With DFT (r2SCAN), we obtain for Fe5NiSi2 [P-4m2] a magnetic moment of 1.47 Bohr magnetons per atom. With r2SCAN+rVV10, we obtain for CrCdCs2S4 [Fddd, #70] a magnetic moment of 0.00 Bohr magnetons per atom. With DFT (r2SCAN), we obtain for PaY3Li3S8 [R-3m, #166] a magnetic moment of 0.07 Bohr magnetons per atom. Calculations on ReAg2Br6 [R-3, #148] with r2SCAN+rVV10 yield a magnetic moment of 0.00 Bohr magnetons per atom. Calculations on Pd2Ni5Cr [I4/mmm, #139] with DFT (r2SCAN) yield a magnetic moment of 0.68 Bohr magnetons per atom. Calculations on GaRh3Mn2 [Cmmm, #65] with DFT (r2SCAN) yield a magnetic moment of 0.00 Bohr magnetons per atom. Calculations on LuMnO3 [P63cm] with r2SCAN+U yield a magnetic moment of 0.27 Bohr magnetons per atom. With r2SCAN+rVV10, we obtain for PuOCl4 [I4/m, #87] a magnetic moment of 0.00 Bohr magnetons per atom. Calculations on BaMo(PO4)2 [P-1] with r2SCAN+U yield a magnetic moment of 0.00 Bohr magnetons per atom. With DFT (r2SCAN), we obtain for NiSc5Te2 [Pbam, #55] a magnetic moment of 0.00 Bohr magnetons per atom. With DFT (r2SCAN), we obtain for Pt3CoLa4 [Pmm2, #25] a magnetic moment of 0.00 Bohr magnetons per atom. Calculations on TiZr [Pmc21, #26] with DFT (r2SCAN) yield a magnetic moment of 0.00 Bohr magnetons per atom. Calculations on Ti2NiO5 [C2/c, #15] with r2SCAN+U yield a magnetic moment of 0.00 Bohr magnetons per atom. Calculations on Os2BaRb2O7 [I4/mmm, #139] with DFT (r2SCAN) yield a magnetic moment of 0.00 Bohr magnetons per atom. With DFT (r2SCAN), we obtain for BiZrHf [I4mm, #107] a magnetic moment of 0.00 Bohr magnetons per atom. Calculations on MoRb3H7 [Fmm2, #42] with DFT (r2SCAN) yield a magnetic moment of 0.00 Bohr magnetons per atom. Calculations on La4NiTe [P21/m] with DFT (r2SCAN) yield a magnetic moment of 0.00 Bohr magnetons per atom. With DFT (r2SCAN), we obtain for Pd2Ti2Hf [I4/mmm, #139] a magnetic moment of 0.06 Bohr magnetons per atom. Calculations on CrLaSi3 [P63/mmc, #194] with DFT (r2SCAN) yield a magnetic moment of 0.36 Bohr magnetons per atom. With r2SCAN+U, we obtain for AuV2O6 [P-1] a magnetic moment of 0.00 Bohr magnetons per atom. With DFT (r2SCAN), we obtain for RuFeNbSc [P4mm, #99] a magnetic moment of 0.00 Bohr magnetons per atom. Calculations on Ru2CrSi [P4/mmm] with DFT (r2SCAN) yield a magnetic moment of 0.00 Bohr magnetons per atom. With DFT (r2SCAN), we obtain for Ni3CoY2As4 [P-4m2, #115] a magnetic moment of 0.15 Bohr magnetons per atom. Calculations on IrBa6O [P-31m, #162] with r2SCAN+rVV10 yield a magnetic moment of 0.08 Bohr magnetons per atom.